DFT results

Within rev-vdW-DF2, Ta3GeSi5 in C2 is found to have an average DOS within approximately ±0.4 eV of the Fermi level of 0.306 states/eV per atom. Within DFT (PBEsol), O replacing C (O_C) in Nb2CSn MAX phase (O doping level: 25%) is found to have an average DOS within approximately ±0.4 eV of the Fermi level of 0.508 states/eV per atom. Within DFT (PBE), Nb replacing Ta (Nb_Ta) in Cs2TaCl6 in Fm-3m (substitution level 1/4) (remark: doubtful: the average over energy may be far from the value at the Fermi level itself, and can even change the other way) is found to have an average DOS within approximately ±0.4 eV of the Fermi level of 0.565 states/eV per atom. SrAg4Sb2 in R-3m was studied in r2SCAN+D3(BJ), where its average DOS within approximately ±0.4 eV of the Fermi level equals 0.134 states/eV per atom. Within r2SCAN meta-GGA, Zr2CN in R-3m is found to have an average DOS within approximately ±0.4 eV of the Fermi level of 0.234 states/eV per atom. A neutral W monovacancy (V_W) (next to 4 Mo, 4 Nb and 6 W) in Nb2W3Mo2 in R3m (simulation box of 28 atoms) was studied in DFT (PBE), where its average DOS within approximately ±0.4 eV of the Fermi level equals 0.598 states/eV per atom. Within DFT (PBEsol), Mg3LiAu2 in P-3m1 is found to have an average DOS within approximately ±0.4 eV of the Fermi level of 0.285 states/eV per atom and an energy relative to the composition-weighted average of MgAu and MgLi in their Pm-3m forms of -109.2 meV/atom. CrMo3C2N2 in P-3m1 was studied in BLYP (remark: doubtful), where its average DOS within approximately ±0.4 eV of the Fermi level equals 0.403 states/eV per atom.